First-principles data

compound	case	method	remark	result
amorphous InGaZnO4	H atom (of a hydroxyl; nearest O at 0.995 and 1.76 Å; its O has Zn at 1.94 Å (which has 4 O), Zn at 1.95 Å (4 O), In at 2.56 Å (4 O)) at interstitial H (charge -1; as a hydroxyl; nearest metals Zn at 2.4 Å, Zn at 2.4 Å, Zn at 2.4 Å, Zn at 2.9 Å and Zn at 3.0 Å)	LAK on r2SCAN geometries	such values missed their lab check, which had only other elements; a learned potential made the glass; metals trap two of the electrons, and in HSE06 such forms are almost never as stable as charge +1; includes a lasting rearrangement of the glass	quadrupole coupling C_Q of ²H 0.203 MHz; field-gradient asymmetry η 0.03
short-circuited Cu(111)/ZrO₂(111)/Cu(111) capacitor with the film in the ferroelectric Pca2_1 phase	6 cation planes thick, fcc Cu strained to fit the film, abrupt single-domain model, polarization counted from cubic fluorite	r2SCAN+rVV10	not checked against measurements	lower principal strain of the electrode to fit the film (positive if tensile) -5.3 %; higher principal strain of the electrode to fit the film (positive if tensile) -2.8 %
H₂S on Ge(100)-(2×1) where every dimer carries one OH on one atom and one H on the other, the OH always on the same side of the row	coverage 0.78 per nm², intact	rev-vdW-DF2//r2SCAN+rVV10	not checked against measurements	adsorption energy (negative if bound) -0.44 eV
Ru(0001) slab with a CO adsorbate layer	1.02 nm² cell	optB88-vdW//rev-vdW-DF2	-	mean adsorption energy per adsorbate (negative if bound) (12.8 per nm²) -1.71 eV; mean adsorption energy per adsorbate (negative if bound) (15.7 per nm²) -1.39 eV
the aqueous equilibrium [SbF2(OH)2]⁻ + HF ⇌ [SbF3(OH)]⁻ + H2O	-	ωB97M-V/SMD//B3LYP-D4 with no outer waters	not checked against measurements, and ωB97M-V/SMD's mean absolute error on binding constants is 8.1 log units	log10 of the equilibrium constant at 25 °C 7.4; standard Gibbs energy of reaction at 25 °C -42.2 kJ/mol
α-cristobalite SiO2(101) with 2.4 OSiMe3 and 2.4 OH per nm²	Cl atom (in Cl3Hf; bonded to Hf; one of 3 alike) of the adsorbed product of the step O-H* + HfCl4 → O-HfCl3* + HCl, coverage 0.61 per nm²	r2SCAN ΔSCF on r2SCAN+rVV10 geometries	not checked against measurements; one of several forms of this termination; the product may have lower forms	core-level Cl 2p3/2 binding-energy shift (relative to Cl bonded to Hf in gaseous HfCl4) -1.60 eV; initial-state part of the Cl 2p3/2 shift (relative to Cl bonded to Hf in gaseous HfCl4) -0.64 eV; final-state (screening) part of the Cl 2p3/2 shift (relative to Cl bonded to Hf in gaseous HfCl4) -0.96 eV
surface reaction CCHCHCHCCHCHC_ads → CHCHCHC_ads + CCHCHC_ads on Rh(111) with an O precoverage of 6.0 × 10¹⁴ atoms/cm²	1.01 nm² cell	harmonic transition-state theory on optB88-vdW//rev-vdW-DF2	the same calculation in rev-vdW-DF2 missed its lab check on clean surfaces' barriers; the layer rearranges into a higher form than its reference, and a lower one may exist; may be too fast, as any rise to the separated fragments isn't counted	log10 of the backward rate constant in s⁻¹ (300 °C, per site at unit coverages) 6.1
amorphous oxide with a metal composition of In:Ga:Zn = 5:1:6	O atom (bonded to 1 In and 3 Zn; 2.56 Å from the defect) at interstitial H (charge -1; as H on metal; nearest metals In at 1.9 Å, Zn at 1.9 Å, Zn at 3.0 Å, In at 3.1 Å and In at 3.3 Å)	HSE06 on r2SCAN geometries	such values missed their lab check; a learned potential made the glass; usually not the lowest form at this charge	quadrupole coupling C_Q of ¹⁷O -1.64 MHz
hydroxylated m-HfO₂(1̄11) with 2.3 terminal and 2.3 bridging OH groups per nm²	band of the O-H stretch of OH bonded to Hf (one mode per cell) at the reacting site before the step O-H* + HfCl4 → O-HfCl3* + HCl, 1.3 nm² cell	DFT-PBEsol	not checked against measurements	infrared intensity (per cell, field normal to the surface) 10 km/mol
iodine transfer from adsorbed SiF₂I to the Si-terminated (101̄1) surface of hexagonal MoSi₂ to form adsorbed SiF₂	-	harmonic transition-state theory on rev-vdW-DF2	this method missed its lab check on barriers; the surface itself rearranges	log10 of the forward rate constant in s⁻¹ (200 °C) 8.9; log10 of the forward rate constant in s⁻¹ (300 °C) 9.5; log10 of the forward rate constant in s⁻¹ (400 °C) 9.9; log10 of the backward rate constant in s⁻¹ (300 °C, per site at unit coverages) 4.6
polar orthorhombic (Pca21) Hf0.5Zr0.5O2 with Zn on 6.25% of the cation sites and compensating vacancies on 3.12% of the O sites	stress-free, one quasi-random Hf15Zr15Zn2O62 cell, single domain, axis 1 the long one and 3 along the polarization as counted from fluorite	r2SCAN+rVV10	not checked against measurements	elastic constant C44 74 GPa; elastic constant C55 76 GPa; elastic constant C66 102 GPa
monoclinic gallium oxide	N interstitial defect (Nᵢ), charge 0, spin 1/2, about C1 symmetry, nucleus: Ga with 6 O at 1.90 to 2.07 Å, 2.72 Å from the atom with the most spin	DD-PBE0 on HSE06 geometries	-	quadrupole coupling eQVzz/h of ⁶⁹Ga -13.3 MHz; net spin on the atom (in its Voronoi cell) 0.011 electrons